First-principles data

Compound & Symmetry & System & Functional & Minimum Pt–Se interatomic distance in charge state -2 [Å] & off-center displacement of Pt (charge state -2) [Å] & Minimum Pt–Se interatomic distance in charge state -3 [Å] & off-center displacement of Pt (charge state -3) [Å] \\
\hline
monoclinic As$_{2}$Se$_{3}$ & P2$_{1}$/c & platinum substituting for arsenic, 4e Wyckoff site, 3 Se neighbours, mean distance 2.42 Å & DFT-HSE06 & 2.39 & 1.86 & 2.39 & 1.21 \\